| compound | space group | system | method | remark | CBM depth below vacuum [eV] |
|---|---|---|---|---|---|
| BiSb$_{3}$Se$_{4}$Te$_{2}$ | - | sheet | LAK | - | 4.56 |
| BiCuO$_{3}$ | P2$_{1}$/c, No. 14 | (001) face, 12.6 Å thick layer | r2SCAN+D3(BJ)-ATM | - | 4.87 |
| ordered W$_{0.5}$Mo$_{0.5}$S$_{1.5}$Se$_{0.5}$ | Cm, No. 8 | sheet, layer number N = 1 | r2SCAN+D3(BJ)-ATM | doubtful | 4.33 |
| In3Al2P5 | C2/m | (010) surface, 3.7 Å film | r²SCAN | - | 4.56 |
| Pt$_{2}$SnSe$_{6}$ | - | Pb$_\text{Sn}$ defect in a sheet, 1/4 substitution | HSE | - | 4.40 |
| ZnBeS$_{2}$ | Pna2$_{1}$, No. 33 | (100) face, 9.3 Å thick layer | WC | - | 3.14 |
| Ba$_{2}$GeNAs | P2$_{1}$/m, No. 11 | (010) face, 8.4 Å thick layer | r²SCAN | - | 2.42 |
| cobalt phosphoselenide | Pbca, No. 61 | (001) face, 16.6 Å thick layer | GGA-PBEsol | - | 4.61 |
| Pt$_{3}$SnS$_{8}$ | - | sheet | HSE | - | 4.46 |
| ordered Sn$_{0.5}$Ge$_{0.5}$Se$_{0.5}$Te$_{0.5}$ | R3m, No. 160 | (11$\bar{2}$0) face, 8.4 Å thick layer | GGA-PBEsol | - | 4.11 |
| MgBaS$_{2}$ | - | (001) film, ca. 9 Å thick, in the ordered crystal's own setting, outermost Ba sites occupied by Pb | GGA-PBEsol | - | 3.84 |
| Sn$_{2}$CdI$_{6}$ | C2/m, No. 12 | sheet, 2-layer | TASK | - | 3.16 |
| ordered Sb$_{2}$S$_{1.5}$Te$_{1.5}$ | P2/m, No. 10 | sheet, 2-layer | TPSS | doubtful: the cells may differ in a second way, such as a distortion that only some of them made, so their differences needn't come from the stated change | 4.83 |
| In3Ga2P2As3 | Cm | (010) surface, 8.2 Å film | GGA-PBEsol | - | 3.98 |
| MoCs$_{2}$OCl$_{5}$ | I4mm, No. 107 | (100) face, 7.2 Å thick layer | HSE | - | 3.92 |
| BaN$_{3}$Cl | P2$_{1}$/m, No. 11 | (010) face, 6.7 Å thick layer | GGA-PBEsol | - | 1.42 |